Computed values

formula	symmetry	system	functional	remark	result	measured
cubic Pb2AlNbO6	Fm-3m	-	GGA-PBEsol	-	ΔHf -2.23 eV per atom	-
SnBr4	P-43m	-	rev-vdW-DF2	without LO-TO splitting	top zone-centre optical mode 249 cm^-1	-
trigonal ordered ZnS0.5Te0.5	P3m1	+1% uniaxial strain along [11-20]	GGA-PBEsol	-	strain energy Es 0.534 meV atom⁻¹; stress along the uniaxial loading direction (positive for tension) 0.727 GPa	-
monoclinic HfZrS3Se	Pm	-	GLLB-SC	-	computed band gap 1.74 eV	-
tetragonal BaZn2As2	P4/mmm	-	r²SCAN	-	theoretical density 6.168 g cm⁻³; average nearest-neighbour interatomic distance 2.797 angstrom; lattice parameter along the a axis 4.124 angstrom; unit-cell parameter c 6.616 angstrom; ⟨d⟩ from the Zn site to its 4 NNs 2.662 angstrom	-
GeTiO3	P21/m	-	r2SCAN+rVV10	-	average distance between Ge and its 3 nearest neighbours 2.013 angstrom	-
pseudowollastonite-type strontium metasilicate	-	+2.4% biaxial strain in the (001) plane	r²SCAN	-	longest Si bond length in the first coordination shell 1.680 angstrom; strain perpendicular to the (001) plane -1.956 %	-
La2AgCd3	P-6m2	at 1.5 GPa	MACE-MPA-0 (machine-learned potential)	-	volume 25.8 A^3/atom	-
orthorhombic VTaP2	Imm2	-	PET-MAD-S 1.6 (machine-learned potential)	without LO-TO splitting	top zone-centre optical mode 395 cm^-1	-
hexagonal YPdP	P63/mmc	+3% biaxial strain in the (0001) plane, other dimensions held	HISS	doubtful: the k-mesh, or the interpolation on it, may be too coarse	DOS within ~0.2 eV of EF 0.225 states/eV per atom	-
LaFe2Si	R-3m	-	r²SCAN	-	net magnetization 0.87 μB per atom	-
MgCd2S3	P-3m1	+4.5% biaxial strain in the (0001) plane	r²SCAN	-	low-frequency dielectric constant 35.4	-
Y2SeH4	R-3m	-	r2SCAN-L	-	ΔHf -1.10 eV per atom	-
tetragonal Nb3Ru4Ag	I4/mmm	-	SevenNet-0 (machine-learned potential)	-	Voigt–Reuss–Hill shear modulus 29.01 GPa; modulus of elasticity (Hill average) 82.79 GPa; single-crystal elastic constant C11 237.3 GPa; single-crystal elastic constant C12 154.5 GPa; single-crystal elastic constant C13 174.4 GPa; single-crystal elastic constant C33 218.6 GPa	-
BaLaAu2Sn2	P-3m1	-	LDA	doubtful: it includes the strain energy of another functional's geometry	ΔHf -0.81 eV per atom	-
trigonal HgCdSTe	P3m1	-	r²SCAN	-	volume 30.3 A^3/atom	-
Pd3Cu	Pmm2	-	HSEsol+SOC	-	computed band gap 0.00 eV	-
tetragonal PdNi2Cd3	P4/mmm	-	r2SCAN+rVV10	-	DOS within ~0.4 eV of EF 0.406 states/eV per atom	-
Ca2Pt2CoNiP4	C222	-	GGA-PBEsol	-	DOS within ~0.2 eV of EF 0.525 states/eV per atom; electron spin polarization in an energy window around EF -18.65 %; Voigt–Reuss–Hill shear modulus 58.07 GPa; modulus of elasticity (Hill average) 151.9 GPa; maximum local spin moment 0.914 μB; Voigt-Reuss-Hill Poisson ratio ν_VRH 0.308	-
monoclinic YRhNi2	C2/m	-	r²SCAN	-	volume 14.9 A^3/atom	-
orthorhombic Ca2HgF6	Immm	+2.4% biaxial strain in the (001) plane, other dimensions held	DD-RSH-CAM	-	computed minimum direct energy gap 8.609 eV	-
Nb3VAu3	P-6m2	-	LDA	not the ground state	net magnetization 0.20 μB per atom	-
cubic Rb2CsIrO6	Fm-3m	-	vdW-DF-cx	-	ΔHf -1.21 eV per atom	-
tetragonal Ca6MgCd3In2	I4mm	-	LDA	-	DOS within ~0.4 eV of EF 0.608 states/eV per atom	-
cubic Cs2LiAlCl6	Fm-3m	at 0.5 GPa	HSE	-	computed band gap 5.34 eV	-
triclinic Ag2CuBiO4	P1	-	HSE	-	computed band gap 0.00 eV	-
rhombohedral CsAu2RhCl6	R-3	-	GGA-PBEsol	-	volume 29.2 A^3/atom	-
monoclinic Hf4Al2SiGe3	Cm	-	vdW-DF-cx	-	DOS within ~0.4 eV of EF 0.393 states/eV per atom	-
IrPTe	Pca21	on the lattice of IrAsTe	HSE	-	computed band gap 1.45 eV	-
orthorhombic K3Na6As2P	Immm	-3% biaxial strain in the (010) plane	GGA-PBEsol	without LO-TO splitting	top zone-centre optical mode 209 cm^-1	-
wurtzite AlAs	P63mc	-	GGA-PBEsol	-	computed band gap 1.60 eV	AlAs (zincblende): band gap 2.23 eV (indirect, X valley)
MgCdSe2	P-4m2	-	WC	-	volume 27.5 A^3/atom	-